DFT results

Calculations on Al1 Br4 Ga3 S4 (Cm) with PET-OMAD-S+D3(BJ) (machine-learned potential) yield a softest optical mode frequency at q = 0 (negative if unstable) of 42.76 cm^-1. With MACE-MPA-0 (machine-learned potential), we obtain for PSeO (I4/mmm) a softest optical mode frequency at q = 0 (negative if unstable) of -379.8 cm^-1. With MACE-MPA-0 (machine-learned potential), we obtain for Cu2GaVS4 (I-4) a softest optical mode frequency at q = 0 (negative if unstable) of 67.34 cm^-1. Calculations on molybdenum tetraboride (Immm) with HSE06 yield a softest optical mode frequency at q = 0 (negative if unstable) of 281.8 cm^-1.